| Compound | Case | Method | Remark | Result |
|---|---|---|---|---|
| SiH2Cl2 adsorbed on hydroxylated m-ZrO2(-111), 4.5 bridging OH nm⁻² | molecular adsorption, coverage 0.75 nm⁻² | RPBE-D3//r2SCAN+rVV10 | not checked against measurements; at best metastable, as a reacted form is lower in r2SCAN+rVV10; a bond of the surface opens | adsorption energy (negative if bound) -1.36 eV |
| MoOBr* → MoBr* + O* on the Si-terminated tetragonal MoSi2(112) surface | - | rev-vdW-DF2 | this method puts whole depositions too far uphill | reaction energy (each species adsorbed separately) -0.05 eV |
| bond-breaking step CHC* → C2* + hydrogen adatom on ruthenium (0001) with a preadsorbed CO density of 7.9 nm⁻² | slab cell with a surface area of 1.02 nm² | rev-vdW-DF2 | not checked against measurements | reaction energy (each species adsorbed separately) 0.72 eV |
| low-density a-InGaZnO4 (ρ = 5.24 g/cm³) | O atom (bonded to 1 In and 2 Ga at 1.83 to 2.14 Å), defect-free, melt-quenched sample 4 | r2SCAN | such values missed their lab check; a learned potential made the glass | quadrupole coupling C_Q of ¹⁷O 3.79 MHz; field-gradient asymmetry η 0.24 |